Within r2SCAN+SOC, indium gallium nitride (InGaN2) (space group #122) is found to have a hole-band spin splitting of 0.00 meV and a conduction-band spin splitting Δc of 0.00 meV.